Computed values

| compound | symmetry | system | lab value | functional | remark | result |
|---|---|---|---|---|---|---|
| C10H8Br2Fe | P21 | at 3 GPa | - | r²SCAN+D3(BJ) | - | min. optical phonon freq. at Γ (imag. as negative) 46.10 cm^-1 |
| Nb2SnVS8 | Pmm2 | - | - | rVV10 | - | cell volume per atom 21 A^3/atom |
| KSrSb | P4/nmm | - | - | DFT-LDA | - | imaginary refractive index (193 nm) 1.082 |
| MnGe | P213 | spins up-up-down-down | MnGe (B20, P213): saturation moment per atom 0.95 μB (in a saturating field, 5 K, approximate; field-induced technical saturation above about 13 T, helimagnet, magnetization curves) | r²SCAN | - | total magnetic moment per atom 0.0 μ_B/atom |
| orthorhombic CuAg₅ | Cmmm | - | - | EAM (force field) | - | cell volume per atom 16 A^3/atom |
| orthorhombic Lu₂Cu₂SrPbSe₆ | Amm2 | - | - | HSE | - | a-axis lattice constant 10.46 Å; unit-cell parameter b 4.046 Å; c-axis lattice parameter 13.52 Å; volumetric mass density 7.231 g/cm³; ⟨dNN⟩ 2.630 Å |
| monoclinic La₄TiPS₂ | P2/m | - | - | PET-OMat-S (machine-learned potential) | - | cell volume per atom 27 A^3/atom |
| tetragonal Ag₂CoSnS₄ | I-4 | - | - | r²SCANh | doubtful | computed Eg 1.5 eV |
| rhombohedral Y₄Au₂ZnGa | R-3m | - | - | SOGGA | - | E_form -0.6 eV/atom |
| orthorhombic Cs₂Rh₂NiS₄ | Cmme | - | - | GGA-PBEsol | doubtful: the gap is so narrow that the bands may be inverted | directionally averaged hole effective mass (harmonic mean) 1.077 m₀ |
| Ti7Si4 | R-3m | - | - | MACE-MPA-0 (machine-learned potential) | - | E_form -0.6 eV/atom |
| tetragonal RbLi₂CrO₄ | I-42m | spins alternating (110) planes | - | LDA+U | doubtful: it includes the strain energy of another functional's geometry | energy difference ΔE relative to the ferromagnetically initialised solution -0.97 meV per Cr atom |